First-principles data

[PBEsol] Ag3 Cd3 Sn2 in Pmm2, orthorhombic: maximum distance from Sn to its first-shell neighbors = 3.463 Å
[PBE+D3(BJ)] SnMoTe4 in P21/m, at 3 GPa: maximum distance from Sn to its first-shell neighbors = 2.990 Å, ΔV/V = -5.679 %
[LDA] Ag3Cu3Sn2 in Pm, +1.5% uniaxial strain along [010]: maximum distance from Sn to its first-shell neighbors = 2.977 Å, average strain perpendicular to the loading direction = -0.549 %
[r2SCAN] Ge1 O8 Si2 Sn1 in Pm, monoclinic, +2.4% uniaxial strain along [001]: maximum distance from Sn to its first-shell neighbors = 2.103 Å, average strain perpendicular to the loading direction = -0.793 %
[PBEsol] Pb2HfSnO6 in Pmm2, -0.8% uniaxial strain along [100]: maximum distance from Sn to its first-shell neighbors = 2.150 Å, average strain perpendicular to the loading direction = 0.213 %
[rev-vdW-DF2] ordered Sn0.5Ge0.5O in Cmc21, orthorhombic: maximum distance from Sn to its first-shell neighbors = 2.471 Å
[PBE] Cd1 O7 Si2 Sn1 in C2, monoclinic, -0.75% biaxial strain in the (001) plane: maximum distance from Sn to its first-shell neighbors = 2.103 Å, εzz (z normal to the (001) plane) = 0.786 %
[PBEsol] Cd1 Cu2 S2 Sn1 Te2 in Fmm2, orthorhombic, +2% biaxial strain in the (001) plane: maximum distance from Sn to its first-shell neighbors = 2.753 Å, εzz (z normal to the (001) plane) = -2.584 %